DFT results

## orthorhombic ScNiSi₃ (Cmmm, No. 65)
r2SCAN+rVV10 results
integrated solar absorptance A_sol of an optically flat surface: 46 %
−Re(ε)/Im(ε) at a wavelength of 633 nm: 0.00
reflectance at 633 nm: 52 %

## cubic CoIrP (F4̄3m, No. 216)
r²SCAN results
integrated solar absorptance A_sol of an optically flat surface: 40 %
−Re(ε)/Im(ε) at a wavelength of 450 nm: 0.00
reflectance at 450 nm: 42 %
reflectivity difference ΔR between polarisations at λ = 450 nm: 0 points

## PdIn (Pm-3m)
r²SCAN results
integrated solar absorptance A_sol of an optically flat surface: 30 %
−Re(ε)/Im(ε) at a wavelength of 800 nm: 3.67
reflectance at 800 nm: 88 %
visible light transmittance of a film 10 nm thick: 45 %

## hexagonal LuMgPd (P6̄2m, No. 189)
r²SCAN results
integrated solar absorptance A_sol of an optically flat surface: 31 %
−Re(ε)/Im(ε) at a wavelength of 633 nm: 0.65
reflectance at 633 nm: 62 %
visible light transmittance of a film 10 nm thick: 34 %

## hexagonal Sr₃Pd₃GeP₂ (P6̄m2, No. 187)
r2SCAN+rVV10 results
integrated solar absorptance A_sol of an optically flat surface: 46 %
−Re(ε)/Im(ε) at a wavelength of 633 nm: 0.28
reflectance at 633 nm: 51 %

## cubic Zr₂RuPt (Fm3̄m, No. 225)
r²SCAN results
integrated solar absorptance A_sol of an optically flat surface: 38 %
−Re(ε)/Im(ε) at a wavelength of 633 nm: 0.30
reflectance at 633 nm: 47 %
visible light transmittance of a film 10 nm thick: 43 %

## LuYRh4 (F-43m)
r2SCAN+rVV10 results
integrated solar absorptance A_sol of an optically flat surface: 33 %
−Re(ε)/Im(ε) at a wavelength of 633 nm: 0.49
reflectance at 633 nm: 68 %
visible light transmittance of a film 10 nm thick: 19 %
reflectivity difference ΔR between polarisations at λ = 633 nm: 0 points
mean interband contribution to Im ε between 800 and 2500 nm: 60.8

## rhombohedral Sr₂Mg₁₅Hg₂ (R3̄m, No. 166)
r²SCAN results
integrated solar absorptance A_sol of an optically flat surface: 21 %
−Re(ε)/Im(ε) at a wavelength of 350 nm: 2.48
reflectance at 350 nm: 79 %
visible light transmittance of a film 10 nm thick: 23 %
reflectivity difference ΔR between polarisations at λ = 350 nm: 1 points
ω_p,mid/ω_p,max (principal values): 0.83

## orthorhombic BiPtS (Imma, No. 74)
r²SCAN results
integrated solar absorptance A_sol of an optically flat surface: 38 %
visible light transmittance of a film 200 nm thick: 0.0 %

## trigonal Mg₅Ga₃ (P3̄1m, No. 162)
r²SCAN results
integrated solar absorptance A_sol of an optically flat surface: 16 %
−Re(ε)/Im(ε) at a wavelength of 633 nm: 1.56
reflectance at 633 nm: 83 %
visible light transmittance of a film 10 nm thick: 17 %
reflectivity difference ΔR between polarisations at λ = 633 nm: 6 points
ω_p,mid/ω_p,max (principal values): 0.87

## orthorhombic CaMgAl (Imma, No. 74)
r²SCAN results
integrated solar absorptance A_sol of an optically flat surface: 30 %
−Re(ε)/Im(ε) at a wavelength of 300 nm: 0.90
reflectance at 300 nm: 58 %
visible light transmittance of a film 10 nm thick: 33 %
reflectivity difference ΔR between polarisations at λ = 300 nm: 16 points

## SrPtCd (Pnma)
r²SCAN results
integrated solar absorptance A_sol of an optically flat surface: 44 %
−Re(ε)/Im(ε) at a wavelength of 633 nm: 0.18
reflectance at 633 nm: 52 %
visible light transmittance of a film 10 nm thick: 34 %
reflectivity difference ΔR between polarisations at λ = 633 nm: 6 points
mean interband contribution to Im ε between 800 and 2500 nm: 28.2

## cubic ThGe (Fm3̄m, No. 225)
r²SCAN results
integrated solar absorptance A_sol of an optically flat surface: 52 %
−Re(ε)/Im(ε) at a wavelength of 633 nm: 0.00
reflectance at 633 nm: 42 %
visible light transmittance of a film 10 nm thick: 33 %
reflectivity difference ΔR between polarisations at λ = 633 nm: 0 points
ω_p,mid/ω_p,max (principal values): 1

## Ca3Ni6RuB2 (R-3m)
r²SCAN results
integrated solar absorptance A_sol of an optically flat surface: 40 %
−Re(ε)/Im(ε) at a wavelength of 633 nm: 0.43
reflectance at 633 nm: 60 %
visible light transmittance of a film 10 nm thick: 31 %
reflectivity difference ΔR between polarisations at λ = 633 nm: 8 points

## MgAuGa (P-62m)
r²SCAN results
integrated solar absorptance A_sol of an optically flat surface: 28 %
−Re(ε)/Im(ε) at a wavelength of 300 nm: 1.09
reflectance at 300 nm: 64 %
visible light transmittance of a film 10 nm thick: 23 %
reflectivity difference ΔR between polarisations at λ = 300 nm: 6 points
ω_p,mid/ω_p,max (principal values): 0.87

## trigonal Pt₃Bi₄Te₂ (P31m, No. 157)
r²SCAN results
integrated solar absorptance A_sol of an optically flat surface: 33 %
−Re(ε)/Im(ε) at a wavelength of 633 nm: 0.18
reflectance at 633 nm: 56 %
visible light transmittance of a film 10 nm thick: 20 %

## W5SiB2 (I4/mcm)
r²SCAN results
integrated solar absorptance A_sol of an optically flat surface: 31 %
−Re(ε)/Im(ε) at a wavelength of 633 nm: 0.68
reflectance at 633 nm: 69 %
reflectivity difference ΔR between polarisations at λ = 633 nm: 1 points
ω_p,mid/ω_p,max (principal values): 0.97

## tetragonal Li₅Hg₂Bi₅ (P4mm, No. 99)
r2SCAN+rVV10 results
integrated solar absorptance A_sol of an optically flat surface: 24 %
−Re(ε)/Im(ε) at a wavelength of 633 nm: 2.05
reflectance at 633 nm: 70 %
visible light transmittance of a film 10 nm thick: 42 %
reflectivity difference ΔR between polarisations at λ = 633 nm: 57 points

## ScPt2Sn (Fm-3m)
r²SCAN results
integrated solar absorptance A_sol of an optically flat surface: 36 %
−Re(ε)/Im(ε) at a wavelength of 633 nm: 1.19
reflectance at 633 nm: 67 %
visible light transmittance of a film 10 nm thick: 53 %
reflectivity difference ΔR between polarisations at λ = 633 nm: 0 points
ω_p,mid/ω_p,max (principal values): 1

## cubic NiSi₂ (Fm3̄m, No. 225)
r²SCAN results
integrated solar absorptance A_sol of an optically flat surface: 47 %
−Re(ε)/Im(ε) at a wavelength of 633 nm: 0.00
reflectance at 633 nm: 40 %
reflectivity difference ΔR between polarisations at λ = 633 nm: 0 points
ω_p,mid/ω_p,max (principal values): 1

## CaCu3Zn2 (Cmmm)
r²SCAN results
integrated solar absorptance A_sol of an optically flat surface: 20 %
−Re(ε)/Im(ε) at a wavelength of 800 nm: 2.52
reflectance at 800 nm: 88 %
visible light transmittance of a film 10 nm thick: 49 %
reflectivity difference ΔR between polarisations at λ = 800 nm: 13 points
ω_p,mid/ω_p,max (principal values): 0.78

## orthorhombic Ta₂Be₂Si (Cmcm, No. 63)
r2SCAN+rVV10 results
integrated solar absorptance A_sol of an optically flat surface: 46 %
−Re(ε)/Im(ε) at a wavelength of 633 nm: 0.00
reflectance at 633 nm: 51 %

## Lu2TlC (P63/mmc)
r²SCAN results
integrated solar absorptance A_sol of an optically flat surface: 49 %
−Re(ε)/Im(ε) at a wavelength of 800 nm: 0.00
reflectance at 800 nm: 51 %
visible light transmittance of a film 10 nm thick: 40 %
reflectivity difference ΔR between polarisations at λ = 800 nm: 22 points
ω_p,mid/ω_p,max (principal values): 1

## trigonal CaAlSi₃ (P3m1, No. 156)
r²SCAN results
integrated solar absorptance A_sol of an optically flat surface: 48 %
−Re(ε)/Im(ε) at a wavelength of 300 nm: 0.11
reflectance at 300 nm: 52 %
visible light transmittance of a film 10 nm thick: 28 %
reflectivity difference ΔR between polarisations at λ = 300 nm: 8 points
ω_p,mid/ω_p,max (principal values): 1